DFT results

## pyrite-type PbO$_{2}$, C on the O site, on 1 of 16 sublattice sites
MACE-MPA-0 (machine-learned potential) results
substitution energy E$_{sub}$: 2.32 eV

## TaMo in I4/mmm, Ti substituting for Ta (8-fold site), 1 in 16
DFT (PBEsol) results
substitution energy E$_{sub}$: 0.16 eV

## Rh2Ni2AsP in P4mm, Pt substituting for Rh (next to 1 P), 1 in 8
DFT (r2SCAN) results
substitution energy E$_{sub}$: 0.87 eV

## Ba$_{2}$ZnAl$_{2}$ in No. 12, Hg on the Zn site, on 1 of 7 sublattice sites
BEEF-vdW results
remark: doubtful: it includes the strain energy of another functional's geometry
substitution energy E$_{sub}$: 0.13 eV

## Sn3Ge4Se2Te5 in Cm, Al substituting for Sn (site 2 of 3), 1 in 9
SevenNet-l3i5 (machine-learned potential) results
substitution energy E$_{sub}$: 0.20 eV

## rock-salt GaN, Li on the Ga site, on 1 of 27 sublattice sites
PET-OMat-S (machine-learned potential) results
substitution energy E$_{sub}$: 0.11 eV

## Ag$_{2}$O$_{3}$ in No. 43, In on the Ag site, on 1 of 12 sublattice sites
rMS-RPBEl results
remark: doubtful: it includes the strain energy of another functional's geometry
substitution energy E$_{sub}$: -3.31 eV

## Bi$_{2}$WO$_{6}$ in No. 136, F on the O site (2-fold site), on 1 of 24 sublattice sites
DFT (PBEsol) results
substitution energy E$_{sub}$: -0.29 eV

## Mn$_{3}$SnC in No. 221, Ge on the C site, on 1 of 8 sublattice sites
DFT-LDA results
remark: doubtful: it includes the strain energy of another functional's geometry
substitution energy E$_{sub}$: 3.58 eV

## TaIr2 in Pnma, Ti substituting for Ta, 1 in 8
DFT (PBEsol) results
substitution energy E$_{sub}$: -0.44 eV

## CsCl-type USb, P on the Sb site, on 1 of 16 sublattice sites
DFT (r2SCAN) results
substitution energy E$_{sub}$: -0.37 eV

## Hg$_{4}$SSe$_{2}$Te in No. 25, P on the Se site, on 1 of 8 sublattice sites
DFT (r2SCAN) results
substitution energy E$_{sub}$: 1.18 eV

## In$_{4}$Ga$_{3}$P$_{6}$As in No. 44, Sn on the P site (site 6 of 6), on 1 of 12 sublattice sites
PET-MAD-S 1.6 (machine-learned potential) results
substitution energy E$_{sub}$: 1.79 eV

## NbCoSi in No. 129, In on the Si site, on 1 of 8 sublattice sites
SOGGA results
remark: doubtful: it includes the strain energy of another functional's geometry
substitution energy E$_{sub}$: 3.49 eV

## In$_{7}$AlAs$_{5}$Sb$_{3}$ in No. 6, P on the Sb site (site 1 of 3), on 1 of 6 sublattice sites
MS0 results
remark: doubtful: it includes the strain energy of another functional's geometry
substitution energy E$_{sub}$: -0.19 eV

## Y$_{4}$SiSb$_{2}$ in No. 122, Lu on the Y site, on 1 of 16 sublattice sites
hybrid DFT (HSE06) results
substitution energy E$_{sub}$: 0.29 eV

## ordered CdS$_{0.5}$Se$_{0.5}$ in No. 2, P on the S site (site 1 of 2), on 1 of 9 sublattice sites
DFT (r2SCAN) results
substitution energy E$_{sub}$: 2.34 eV

## NbFeB4 in P6/mmm, Ni substituting for Fe, 1 in 4
MACE-MPA-0 (machine-learned potential) results
remark: doubtful: it relaxed to a cell whose proportions differ from the given one's by over 8%
substitution energy E$_{sub}$: 0.59 eV

## CaZrIr$_{4}$Si$_{4}$ in No. 123, Bi on the Si site (site 2 of 2), on 1 of 16 sublattice sites
r2SCAN+SOC results
substitution energy E$_{sub}$: 3.23 eV

## SrCa$_{3}$Hf$_{4}$O$_{12}$ in No. 6, Ba on the Ca site (site 2 of 3), on 1 of 6 sublattice sites
SevenNet-l3i5 (machine-learned potential) results
substitution energy E$_{sub}$: 0.69 eV

## HfZr3Sb2As2 in P3m1, Zn substituting for As (next to 6 Zr), 1 in 8
OFR2 results
remark: doubtful: it includes the strain energy of another functional's geometry
substitution energy E$_{sub}$: 2.68 eV

## Zr$_{8}$Al$_{4}$CN$_{3}$ in No. 164, F on the N site (site 2 of 2), on 1 of 9 sublattice sites
SG4 results
remark: doubtful: it includes the strain energy of another functional's geometry
substitution energy E$_{sub}$: 1.38 eV

## HfZr$_{4}$MoN$_{6}$ in No. 156, O on the N site (site 4 of 6), on 1 of 24 sublattice sites
DFT-LDA results
remark: doubtful: it includes the strain energy of another functional's geometry
substitution energy E$_{sub}$: -1.74 eV

## ScPtGe in No. 62, Pd on the Pt site, on 1 of 8 sublattice sites
PET-OMat-S (machine-learned potential) results
substitution energy E$_{sub}$: 0.46 eV

## Ga$_{4}$Al$_{4}$N$_{7}$P in No. 6, Ge on the Al site (site 1 of 4), on 1 of 8 sublattice sites
hybrid DFT (HSE06) results
remark: doubtful: it includes the strain energy of another functional's geometry
substitution energy E$_{sub}$: 3.71 eV

## Ga$_{4}$AlP$_{2}$As$_{3}$ in No. 44, Te on the As site (site 2 of 3), on 1 of 15 sublattice sites
r2SCAN+SOC results
remark: doubtful: it includes the strain energy of another functional's geometry
substitution energy E$_{sub}$: 1.41 eV

## Cd2HgSe2Te in Cm, As substituting for Se (site 3 of 4), 1 in 12
MS0 results
remark: doubtful: it includes the strain energy of another functional's geometry
substitution energy E$_{sub}$: 1.63 eV

## dicesium uranium hexabromide in Fm-3m, substitutional Ta on the U site (Ta_U), 1 of 4 replaced
DFT (r2SCAN) results
remark: doubtful: it includes the strain energy of another functional's geometry
substitution energy E$_{sub}$: 2.99 eV

## Ba2Ag4Sn3Bi in P-4m2, Sb substituting for Sn (4-fold site), 1 in 12
DFT (PBEsol) results
substitution energy E$_{sub}$: -0.08 eV

## A15 V3Sn in Pm-3n, Cr substituting for Sn, 1 in 8
DFT (PBEsol) results
substitution energy E$_{sub}$: 0.30 eV

## Rh6BSn4 in P63/mmc, P substituting for B, 1 in 4
PET-OMat-S (machine-learned potential) results
substitution energy E$_{sub}$: 0.12 eV

## ordered Sn$_{0.25}$Ge$_{0.5625}$Si$_{0.1875}$ in No. 1, P on the Ge site (site 7 of 9), on 1 of 18 sublattice sites
PET-OMat-S (machine-learned potential) results
substitution energy E$_{sub}$: 0.06 eV